Compound  Symmetry  Case  Theory  Result
MgSiO3  R3c  +1.2% biaxial strain in the (0001) plane  rigid-ion Morse (force field)  strain-induced change in total energy 4.188 meV atom⁻¹; ⟨σ∥⟩ (tension positive) 6.176 GPa
rhombohedral Mo1 Se1 Te1  #160  +1.2% biaxial strain parallel to (0001)  PBE+D3(BJ)  strain-induced change in total energy 3.234 meV atom⁻¹; ⟨σ∥⟩ (tension positive) 2.104 GPa
orthorhombic Mo1 W1  #67  +2% biaxial strain parallel to (010)  EAM (force field)  strain-induced change in total energy 18.77 meV atom⁻¹; ⟨σ∥⟩ (tension positive) 9.157 GPa
monoclinic Hf1 Pt1 S4  #10  -0.8% biaxial strain parallel to (001)  MACE-MPA-0+D3(BJ) (machine-learned potential)  strain-induced change in total energy 0.936 meV atom⁻¹; ⟨σ∥⟩ (tension positive) -0.950 GPa
SiO2  C2  +1% biaxial strain in the (001) plane  Tersoff (force field)  strain-induced change in total energy 1.118 meV atom⁻¹; ⟨σ∥⟩ (tension positive) 0.966 GPa
monoclinic Cd1 Mg3 O6 Zn2  #6  -1.6% uniaxial deformation along [010]  GGA-PBEsol  strain-induced change in total energy 1.117 meV atom⁻¹; σ_uniaxial (tensile > 0) -1.716 GPa
rhombohedral Ga1 In1 O3  #161  +1.5% biaxial strain parallel to (11-20)  GGA-PBE  strain-induced change in total energy 3.639 meV atom⁻¹; ⟨σ∥⟩ (tension positive) 3.534 GPa
Mg3ZnO4  Pmmm  -3% uniaxial strain along [100], other dimensions held  PET-MAD-S 1.6 (machine-learned potential)  strain-induced change in total energy 9.470 meV atom⁻¹; σ_uniaxial (tensile > 0) -11.12 GPa
Ta2N  P-3m1  -1.2% uniaxial strain along [0001]  SevenNet-l3i5 (machine-learned potential)  strain-induced change in total energy 1.558 meV atom⁻¹; σ_uniaxial (tensile > 0) -3.068 GPa
wurtzite-derived magnesium germanium nitride  -  -0.75% biaxial strain parallel to (001)  PET-OMat-S (machine-learned potential)  strain-induced change in total energy 1.405 meV atom⁻¹; ⟨σ∥⟩ (tension positive) -2.518 GPa
Ga3P2As  Cc  -2% biaxial strain in the (001) plane  PET-OMat-S (machine-learned potential)  strain-induced change in total energy 9.458 meV atom⁻¹; ⟨σ∥⟩ (tension positive) -3.564 GPa
trigonal Se3 Te1 W2  #156  under biaxial strain of +2% in the (0001) plane, other dimensions fixed  PET-OMat-S+D3(BJ) (machine-learned potential)  strain-induced change in total energy 10.86 meV atom⁻¹; ⟨σ∥⟩ (tension positive) 3.966 GPa